Calculated properties

Compound; System; Method; Remark; Segregation energy from its most stable site in bulk Cu, mean per solute atom (negative if bound) [eV]
O at the asymmetric 52.2° grain boundary (3 -4 0)/(2 -11 10) (Σ75) in fcc Cu; lowest arrangement found, 8.34 solute atoms per nm²; RPBE; "not checked against measurements; a lower structure may exist"; -1.09